{"formula": "CsCuSnO3", "sg": "C2/c", "xc": "r²SCAN+rVV10", "density [g/cm³]": 5.06, "energy above competing phases [meV/atom]": 116, "cohesive energy [eV/atom]": 4.24}
{"formula": "La4Ir2Te", "sg": "R-3m", "xc": "r²SCAN+rVV10", "density [g/cm³]": 8.09, "energy above competing phases [meV/atom]": 24, "cohesive energy [eV/atom]": 5.96, "states at Fermi level [per eV per atom]": 0.37}
{"formula": "Ca2BCN", "sg": "Cmcm", "xc": "r²SCAN", "density [g/cm³]": 2.68, "energy above competing phases [meV/atom]": -43, "cohesive energy [eV/atom]": 5.38}
{"formula": "altaite (PbTe)", "xc": "r²SCAN+rVV10", "density [g/cm³]": 8.13, "energy above competing phases [meV/atom]": -282, "cohesive energy [eV/atom]": 3.29, "lab value": "density 8219 kg/m³ (cubic, 300 K), cohesive energy 465 kJ/mol (heats of formation)"}
{"formula": "ordered Hf0.75Zr0.25C", "sg": "Cmmm", "xc": "r²SCAN", "density [g/cm³]": 11.09, "energy above competing phases [meV/atom]": 3, "cohesive energy [eV/atom]": 7.97, "states at Fermi level [per eV per atom]": 0.11}
{"formula": "CdZn2Se3", "sg": "Cc", "xc": "r²SCAN+rVV10", "density [g/cm³]": 5.47, "energy above competing phases [meV/atom]": 6, "cohesive energy [eV/atom]": 2.91}
{"formula": "NaZr6N3S6", "sg": "P-31m", "xc": "r²SCAN", "density [g/cm³]": 4.43, "cohesive energy [eV/atom]": 6.01, "states at Fermi level [per eV per atom]": 0.256}
{"formula": "LiMnO4", "sg": "Cmcm", "xc": "r²SCAN", "density [g/cm³]": 2.93, "energy above competing phases [meV/atom]": 146, "cohesive energy [eV/atom]": 4.20}